Simulation summary

Formula & Space group & Case & Functional & Remark & Result \\
\hline
monoclinic CdZn7S7Se & Pm, no. 6 & Va_{S}^{0} (site 4 of 7), 32-atom host supercell, chemical potentials taken from the elemental phases & PBEsol+D3(BJ) & doubtful: it includes the strain energy of another functional's geometry & formation energy 4.49 eV \\
tetragonal intermetallic Mn3Co5Ni2(110) slab & P4/mmm, no. 123 & t_film = 6.9 Å & r2SCAN & not the ground state; doubtful: it includes the strain energy of another functional's geometry & surface energy per unit area 1.30 J/m2 \\
orthorhombic RuB2 & - & - & BLYP & - & electronic density of states near the Fermi level (within about 0.4 eV) 0.258 states/eV per atom \\
hexagonal lanthanum aluminum telluride (La6AlTe2) & P-62m, no. 189 & - & PBEsol & without LO-TO splitting & highest Γ-point phonon frequency 296 cm-1 \\
orthorhombic Cu2SiSe3(100) slab & Cmc21, no. 36 & t_film = 17.2 Å & LDA & - & VBM depth below vacuum 4.96 eV \\
tetragonal vanadium oxide (VO2) & I4/m, no. 87 & (101) surface plane, t_film = 8.1 Å & HSE06 & - & maximum local spin moment 1.592 μ_B \\
hexagonal copper titanium germanide (CuTiGe) & P63mc, no. 186 & (11-20) surface plane, t_film = 8.1 Å & HSE06 & - & electronic density of states near the Fermi level (within about 0.2 eV) 0.474 states/eV per atom \\
V4Mn7NiGa4 & P-43m & - & SevenNet-0 (machine-learned potential) & - & polycrystalline transverse sound velocity 2.135 km/s; Debye characteristic temperature from elastic data 312.2 K \\
tetragonal barium chromium sulfide (BaCrS2) & P4/nmm, no. 129 & (100) surface plane, t_film = 11.4 Å & r2SCAN & - & electronic density of states near the Fermi level (within about 0.2 eV) 0.241 states/eV per atom; spin polarisation near the Fermi level 100 %; maximum local spin moment 3.630 μ_B \\
tetragonal intermetallic ScPt2In(110) slab & P4/mmm, no. 123 & t_film = 12.1 Å & SCAN+rVV10 & doubtful & electronic density of states near the Fermi level (within about 0.2 eV) 0.393 states/eV per atom \\
trigonal francium potassium chloride (Fr2KCl3) & P-3m1, no. 164 & - & PET-MAD-S 1.6 (machine-learned potential) & - & G_VRH 6.02 GPa; Hill-averaged Young's modulus 15.86 GPa; elastic tensor component C11 21.31 GPa; elastic tensor component C12 8.56 GPa; elastic tensor component C13 11.66 GPa; elastic tensor component C33 24.69 GPa \\
Hf5Ga2C3 & P-1 & neutral Hf vacancy (site 3 of 3), 30-atom cell, from the pure elements & HSE06 & doubtful: it includes the strain energy of another functional's geometry & formation energy 5.93 eV \\
rhombohedral CdInSbS & R3m, no. 160 & - & PBEsol & - & G_VRH 18.07 GPa; Hill-averaged Young's modulus 48.08 GPa; elastic tensor component C11 75.86 GPa; elastic tensor component C12 34.65 GPa; elastic tensor component C13 30.32 GPa; elastic tensor component C33 83.22 GPa \\
lithium niobate-type ZnGeO3 & - & - & LDA & - & theoretical largest eigenvalue gap in the neighborhood of the Fermi level 1.617 eV; theoretical E_LUMO − E_HOMO 1.617 eV \\
monoclinic intermetallic SrAg6Zn6 & C2/m, no. 12 & Va_{Ag}^{0} (site 1 of 3), 26-atom host supercell, chemical potentials taken from the elemental phases & PBEsol & - & formation energy 0.91 eV \\
trigonal intermetallic Co2In3 & P-3m1, no. 164 & - & PBEsol & - & polycrystalline transverse sound velocity 2.482 km/s; Debye characteristic temperature from elastic data 320.1 K \\
monoclinic InAl3N2P2 & Pm, no. 6 & Sn_{In}, 1/4 substitution & PET-OMat-S (machine-learned potential) & - & ΔE_sub 0.54 eV \\
rhombohedral Sr2TlSbO6 & R-3, no. 148 & Ge_{Tl}, 1/4 substitution & r2SCAN & - & ΔE_sub -1.75 eV \\
α-YSF & P4/nmm & (100) surface, 14.9 Å film & HSE06 & - & mean nearest-neighbour distance 2.495 Å; separation of the film's two opposite outermost atomic planes 14.98 Å; shortest interatomic distance d_min 2.199 Å \\
cubic intermetallic HfZrMoZn(110) slab & F-43m, no. 216 & t_film = 4.7 Å & r2SCAN+SOC & doubtful: it includes the strain energy of another functional's geometry & surface energy per unit area 1.93 J/m2 \\
Sr2PbGe2 & Cmmm & (100) surface, 4.0 Å film & rev-vdW-DF2 & doubtful & electronic density of states near the Fermi level (within about 0.2 eV) 0.884 states/eV per atom \\
monoclinic TaMoS3Te & Pm, no. 6 & N_{S} (site 1 of 6), 1/12 substitution & MACE-MPA-0 (machine-learned potential) & doubtful: it includes the strain energy of another functional's geometry & ΔE_sub 1.63 eV \\
tetragonal intermetallic Pd4Zn2GaSn & P4/mmm, no. 123 & Cd_{Zn} (14-fold site), 1/8 substitution & r2SCAN+rVV10 & doubtful: it includes the strain energy of another functional's geometry & ΔE_sub 0.11 eV \\
cesium lanthanum silver iodide (Cs2LaAgI6) & - & (10-10) film, around 7 angstroms thick, outermost iodine swapped out for chlorine & r2SCAN & - & VBM depth below vacuum 5.32 eV \\